Computed values

With HSE06, we obtain for Sn substituting for Zn near the a-Al₂O₃/a-InGaZn₄O₇ interface (1.4 Å from interface 2 in a-InGaZn₄O₇, coordinated by 4 O) (remark: one site in one model; a metastable level; the glass itself may hold the carrier; this method missed its lab check) a transition level above valence band of amorphous InGaZn4O7 (+1/0) of 1.76 eV, a transition level below conduction band of amorphous InGaZn4O7 (+1/0) of 0.71 eV, a transition level above valence band of amorphous Al2O3 (+1/0) of 1.90 eV and a transition level below conduction band of amorphous Al2O3 (+1/0) of 3.54 eV.

With TASK, we obtain for Ga substituting for Hf near the a-HfO₂/a-InGaZn₄O₇ interface (6.0 Å from interface 2 in a-HfO₂, coordinated by 6 O) (remark: one site in one model; one charge is only metastable; involves a charge at which the stack's own anions bond to each other; not converged with the cell's size; the same calculation in HSE06 missed its lab check) a transition level above valence band of amorphous InGaZn4O7 (+3/+2) of -1.13 eV.